diamond(111) otherwise covered with H, reaction NH2* → NH* + H* (decomposition of an adsorbed fragment; the group's H moves to a surface C atom that is two bonds from its site) at two neighbouring top atoms (C-NH2 and bare C), 0.88 nm² supercell by r2SCAN+rVV10 → newly formed H–C bond distance in the final state 1.11 angstrom